Computed values

NiPtAl2 [P4/mmm, no. 123] was studied in PBEsol (remark: without LO-TO splitting), where its highest Γ-point phonon frequency equals 341 1/cm.
Na2RuBr6 [R-3, no. 148] was studied in PBEsol (remark: doubtful: it includes the strain energy of another functional's geometry), where its ΔHf equals -0.96 eV atom⁻¹.
Within BEEF-vdW, MgZn2SSe2 [I-4m2, no. 119] (ε_biax = +2% in the (100) plane) is found to have an elastic strain energy of 5.821 meV per atom and an average in-plane stress (tensile positive) of 2.014 GPa.
Within PET-OMat-S (machine-learned potential), HgCd3SeTe3 [P3m1, no. 156] is found to have a Hill shear modulus of 13.69 GPa, a Hill-averaged Young's modulus of 36.40 GPa, a C11 of 55.55 GPa, a C12 of 29.54 GPa, a C13 of 21.91 GPa and a C33 of 62.23 GPa.
Within r2SCAN+SOC, Ti10AlGa [C2/m] is found to have a calculated band gap of 0.00 eV.
TiV2SiC4 [Pmm2] was studied in LDA, where its DOS within ~0.4 eV of EF equals 0.466 states/eV per atom and its mixing energy relative to TiSi3C4 and TiV3C4 in the Pmm2 structure equals 69.92 meV per atom.
Within PET-OMAD-S (machine-learned potential), PdSn2 [Fm-3m, no. 225] (uniaxially strained by +3% along [001]) is found to have a frequency of the lowest Γ-point optical mode (negative values denote imaginary frequencies) of 114.9 1/cm.
Within HISS, LaSc2Ga3 [P4/mmm] (+1.6% biaxial strain in the (001) plane) is found to have a V/N of 21.5 A^3/atom.